First-principles data

At the hybrid DFT (HSE06) level, the trigonal GeInO3 (10-10) surface (P-31m, no. 162) (film 18.5 angstroms in thickness) shows a surface formation energy of 1.06 J m-2.
According to DFT-PBEsol, the orthorhombic BeCdSe2 (010) surface (Pmc2_1, no. 26) (film 7.0 angstroms in thickness) has a calculated band gap of 1.94 eV.
According to DFT (LDA), the orthorhombic Al3GaInP5 (100) surface (Imm2, no. 44) (film 7.8 angstroms in thickness) has an ionisation energy of 5.63 eV.
At the DFT (LDA) level, ZrSnS3Se (Cm) (remark: doubtful: it includes the strain energy of another functional's geometry) shows a ΔE_f of -0.97 eV/atom.
At the HSE12s level, a neutral N interstitial in Mg15Bi (P-6m2) (32-atom cell) shows an electronic density of states near the Fermi level (within about 0.4 eV) of 0.368 states/eV per atom.
At the r2SCAN+D3(BJ)+SOC level, the neutral copper vacancy (VCu) in tetragonal Cu2MgS4Sb (I-42m, no. 121) (relative to the pure elements, supercell of 32 atoms) (remark: doubtful: it includes the strain energy of another functional's geometry) shows a defect formation enthalpy ΔH_f of 0.55 eV.
At the sX-LDA level, a freestanding sheet of monoclinic Hf2Pt2S3Se5 (Cm, no. 8) (layer count 2) (remark: doubtful) shows a conduction band minimum below the vacuum level of 5.22 eV.
At the r2SCAN+rVV10 level, the orthorhombic titanium monosilicide (100) surface (Cmmm, no. 65) (film 12.6 angstroms in thickness) shows a vacuum work function of 3.91 eV.
According to PBEsol+DMFT, boron replacing germanium (BGe) in stannite-type copper cobalt germanium sulfide (1 out of 4) (remark: not the ground state) has a largest persistent d-electron local moment in the paramagnet of 2.841 Bohr magnetons and a largest instantaneous d-shell magnetic moment of 2.901 Bohr magnetons.
At the DFT (r2SCAN) level, orthorhombic IrOTi3 (Cmcm, no. 63) shows a ΔE_f of -1.61 eV/atom.
According to vdW-DF3-opt1, lead replacing gallium (PbGa) in orthorhombic GaSi3Sr4 (Pmm2, no. 25) (1 out of 4) (remark: doubtful: the average over energy may be far from the value at the Fermi level itself, and can even change the other way) has an electronic density of states near the Fermi level (within about 0.4 eV) of 0.407 states/eV per atom.
According to DFT-PBEsol, a neutral Al vacancy (site 3 of 4) in FeAl5 (P21/m) (36-atom cell) has an electronic density of states near the Fermi level (within about 0.4 eV) of 0.427 states/eV per atom.
At the hybrid DFT (HSE06) level, the tetragonal PSiTa (100) surface (P4/nmm, no. 129) (film 8.5 angstroms in thickness) shows a calculated band gap of 0.00 eV.
According to DFT-PBEsol, triclinic Co2Cu6Pd3Pt5 (P1, no. 1) has a calculated band gap of 0.00 eV.
According to r2SCAN+rVV10, tungsten replacing calcium (WCa) in infinite-layer CaCuO2 (1 out of 8) has a substitutional energy of 4.56 eV.
According to v2-sregTM, a neutral native calcium interstitial (Ca_i) in hexagonal CaCu4Ni (P-6m2, no. 187) (36-atom simulation cell) has an electronic density of states near the Fermi level (within about 0.4 eV) of 0.407 states/eV per atom.
At the DFT-PBEsol level, the rhombohedral Cd2S3Se2Zn3 (11-20) surface (R3m, no. 160) (film 8.0 angstroms in thickness) shows a calculated band gap of 1.80 eV.
According to DFT-PBEsol, Ba3Fe2PbO9 (P-3m1) has a net magnetic moment μ of 0.51 μ_B/atom.
According to rVV10, monoclinic rhodium tribromide (C2/m, no. 12) has a calculated band gap of 0.98 eV.
According to HSE06+D3, a freestanding sheet of rhombohedral cadmium(II) bromide (R-3m, no. 166) (layer count 3) has a cleavage energy E_cl of 0.15 J m-2.
According to DFT-PBEsol, a (11-20) film of NiAuSnSb (about 10 Å thick (on the ordered crystal's own axes), with Pb for the outermost Sn) has a vacuum work function of 4.36 eV.
According to DFT-PBEsol, monoclinic BrIK (C2/m, no. 12) has a calculated band gap of 2.04 eV.
At the MACE-MPA-0 (machine-learned potential) level, MnFeS3 (P21/m) shows a Hill-averaged shear modulus G_H of 37.30 GPa, a Young's modulus E in the Hill approximation of 91.63 GPa, a Poisson's ratio ν_H in the Hill approximation of 0.228, a polycrystalline P-wave velocity of 4.897 km s⁻¹, a S-wave velocity of the polycrystalline material of 2.906 km s⁻¹ and a Θ_D (elastic) of 383.7 K.
According to DFT-PBEsol, orthorhombic Hg2Se5Zn3 (Imm2, no. 44) has a lowest Γ-point phonon frequency excluding acoustic modes (imaginary reported as negative) of 24.55 cm^-1.